{"formula": "monoclinic Hf1 Se6 Ta2", "sg": "No. 12", "xc": "rVV10", "volume [Å³/atom]": 23.6}
{"formula": "triclinic C8 Co1 La6 Rh1", "sg": "No. 2", "xc": "DFT (r2SCAN)", "volume [Å³/atom]": 17.4}
{"formula": "TiGa3O6", "sg": "R3", "xc": "DFT (r2SCAN)", "volume [Å³/atom]": 10.0}
{"formula": "orthorhombic Pb3 Se1 Sn2 Te4", "sg": "No. 44", "xc": "DFT-PBEsol", "volume [Å³/atom]": 31.5}